DFT results

With r2SCAN, we obtain for AlGa3Au4Ba2 [P-4m2, No. 115] a mean atomic volume of 22.8 Å3/atom.
With r2SCAN, we obtain for Ca4SiSb [P4/mmm] a mean atomic volume of 31.9 Å3/atom.
Calculations on SnRhCrO6 [P42nm, No. 102] with r2SCAN+U yield a mean atomic volume of 10.7 Å3/atom.
Calculations on Ca6NiBi2 [P-62m] with r2SCAN+rVV10 yield a mean atomic volume of 30.4 Å3/atom.
With r2SCAN, we obtain for Sr3Ir2O9 [R-3c] a mean atomic volume of 13.0 Å3/atom.
Calculations on Ag2CaSr [Amm2, No. 38] with r2SCAN yield a mean atomic volume of 29.2 Å3/atom.
With r2SCAN+rVV10, we obtain for RbPSe2S [Immm, No. 71] a mean atomic volume of 29.1 Å3/atom.
With r2SCAN+rVV10, we obtain for ScCuFr2Cl6 [Fm-3m, No. 225] a mean atomic volume of 26.3 Å3/atom.
Calculations on Ga3YLa [Cmcm, No. 63] with r2SCAN yield a mean atomic volume of 24.0 Å3/atom.
With r2SCAN, we obtain for AlRh4Ti2Y [R-3m, No. 166] a mean atomic volume of 16.0 Å3/atom.
With r2SCAN, we obtain for In2IrCo2Sc5 [P4/mbm, No. 127] a mean atomic volume of 18.8 Å3/atom.
Calculations on AlMoV2 [P4/mmm, No. 123] with r2SCAN yield a mean atomic volume of 14.4 Å3/atom.
Calculations on IrNiCa2N2 [Pmmm, No. 47] with r2SCAN yield a mean atomic volume of 15.6 Å3/atom.
Calculations on Bi2Ag5F12 [C2/m, No. 12] with r2SCAN yield a mean atomic volume of 14.4 Å3/atom.
Calculations on La11Ni4Zn9 [Cmmm] with r2SCAN yield a mean atomic volume of 24.0 Å3/atom.
Calculations on RhY4 [Pm, No. 6] with r2SCAN yield a mean atomic volume of 29.0 Å3/atom.
With r2SCAN+rVV10, we obtain for HfInTe2 [R3m, No. 160] a mean atomic volume of 29.2 Å3/atom.
With r2SCAN, we obtain for Cs2Cu2PuO6 [R-3m] a mean atomic volume of 17.8 Å3/atom.
With r2SCAN, we obtain for Al2Au3Sr [Cmcm, No. 63] a mean atomic volume of 21.0 Å3/atom.
With r2SCAN, we obtain for Ca2ScRh4As3 [P-4m2] a mean atomic volume of 18.1 Å3/atom.
With r2SCAN, we obtain for Fe4VHf5 [P4/mmm, No. 123] a mean atomic volume of 16.1 Å3/atom.
Calculations on Al6TaTi [P4/mmm, No. 123] with r2SCAN yield a mean atomic volume of 15.7 Å3/atom.
Calculations on Fe2HfCeH6 [R-3m, No. 166] with r2SCAN yield a mean atomic volume of 9.4 Å3/atom.
Calculations on Ag8Y3 [C2/m, No. 12] with r2SCAN yield a mean atomic volume of 20.4 Å3/atom.